r2SCAN+rVV10 shifted to the HSE06 gap predicts that C10H13N5OS [No. 5] has a refractive index at 589 nm (at 34° from c) of 1.64, a refractive index at 589 nm (along b) of 1.88 and a refractive index at 589 nm (at 28° from a) of 2.04. r2SCAN shifted to the HSE06 gap predicts that YAg2F5 [No. 62] has a refractive index at 589 nm (along a) of 1.67, a refractive index at 589 nm (along b) of 1.68 and a refractive index at 589 nm (along c) of 1.68. r2SCAN shifted to the HSE06 gap gives NaBa2NpO6 [No. 12] a refractive index at 589 nm (along b) of 2.03, a refractive index at 589 nm (at 51° from a) of 2.04 and a refractive index at 589 nm (at 16° from c) of 2.05. r2SCAN+rVV10 shifted to the HSE06 gap gives tungsten difluoride dioxide [No. 63] a refractive index at 589 nm (along a) of 2.19, a refractive index at 589 nm (along b) of 2.03 and a refractive index at 589 nm (along c) of 1.84. r2SCAN shifted to the HSE06 gap predicts that Na6WP4 [No. 186] has a refractive index at 589 nm (across c) of 3.79 and a refractive index at 589 nm (along c) of 4.74. r2SCAN shifted to the HSE06 gap predicts that Ga2TaSbO8 [No. 65] has a refractive index at 589 nm (along a) of 2.10, a refractive index at 589 nm (along b) of 1.97 and a refractive index at 589 nm (along c) of 2.13. r2SCAN shifted to the HSE06 gap predicts that NaZnAlF6 [No. 163] has a refractive index at 589 nm (across c) of 1.39 and a refractive index at 589 nm (along c) of 1.37. r2SCAN+rVV10 shifted to the HSE06 gap gives (NH4)2ReI6 [No. 128] a refractive index at 589 nm (across c) of 2.63 and a refractive index at 589 nm (along c) of 2.49. r2SCAN+rVV10 shifted to the HSE06 gap predicts that MgTcCl6 [C2/m] has a refractive index at 589 nm (along b) of 2.06, a refractive index at 589 nm (at 54° from a) of 2.15 and a refractive index at 589 nm (at 35° from c) of 2.24. r2SCAN+rVV10 shifted to the HSE06 gap predicts that C15H14N4O6 [No. 2] has a refractive index at 589 nm (at 37° from b) of 1.61, a refractive index at 589 nm (at 11° from a) of 2.48 and a refractive index at 589 nm (at 33° from c) of 3.22. r2SCAN shifted to the HSE06 gap predicts that Sr2Sb2O5 [No. 62] has a refractive index at 589 nm (along a) of 1.99, a refractive index at 589 nm (along b) of 2.10 and a refractive index at 589 nm (along c) of 2.18. r2SCAN+U shifted to the HSE06 gap predicts that ZnNiGeO4 [No. 63] has a refractive index at 589 nm (along a) of 1.93, a refractive index at 589 nm (along b) of 1.98 and a refractive index at 589 nm (along c) of 1.96.